First-principles data

* SnZr2 (space group P4/nmm, #129): r²SCAN+D3(BJ)-ATM+SOC density of electronic states g(E) within roughly 0.4 eV on either side of the Fermi level 0.771 states/eV per atom